LiTa3O8 in P21/c was studied in hybrid DFT (HSE06), where its calculated band gap equals 5.27 eV.

orthorhombic strontium lead chloride SrPb2Cl6 in Pnnm, #58 was studied in hybrid DFT (HSE06), where its calculated band gap equals 4.45 eV.

Within hybrid DFT (HSE06), rhombohedral bismuth scandium telluride BiScTe3 in R3m, #160 is found to have a calculated band gap of 1.31 eV.

tetragonal rhenium gallium germanide ReGaGe in P4/nmm, #129 was studied in DFT (r2SCAN), where its calculated band gap equals 0.21 eV.

Within hybrid DFT (HSE06), cubic Pb2MgTeO6 in Fm-3m, #225 is found to have a calculated band gap of 4.21 eV.

Within hybrid DFT (HSE06), hexagonal gallium zirconium nitride GaZr3N2 in P63/mmc, #194 is found to have a calculated band gap of 0.00 eV.

dolomite-type MnSn(BO3)2 was studied in r2SCAN+U, where its calculated band gap equals 3.13 eV.

Within DD-RSH-CAM with spin-orbit coupling, monoclinic zirconium tin oxide ZrSnO4 in P2/c, #13 is found to have a calculated band gap of 6.52 eV.

Within hybrid DFT (HSE06), cubic hafnium zinc nitride Hf3Zn3N in Fd-3m, #227 is found to have a calculated band gap of 0.00 eV.

Within hybrid DFT (HSE06), orthorhombic cesium barium iodide CsBaI3 in Cmcm, #63 is found to have a calculated band gap of 4.59 eV.

Within hybrid DFT (HSE06), tetragonal cesium calcium phosphide CsCaP in P4/nmm, #129 is found to have a calculated band gap of 2.38 eV.

Within DFT (r2SCAN), scheelite-type europium(II) molybdate is found to have a calculated band gap of 0.00 eV.

monoclinic magnesium mercury selenide Mg2HgSe3 in Cc, #9 was studied in DD-r2SCANH with spin-orbit coupling, where its calculated band gap equals 2.61 eV.

Within r2SCAN+D4, TiTa2Se7 in C2/m is found to have a calculated band gap of 0.00 eV.

monoclinic Sc2GeTe4 in C2/m, #12 was studied in hybrid DFT (HSE06), where its calculated band gap equals 1.37 eV.

orthorhombic neodymium bismuth aluminum oxide NdBiAl2O6 in Imm2, #44 was studied in hybrid DFT (HSE06) (remark: 4f levels left out), where its calculated band gap equals 4.26 eV.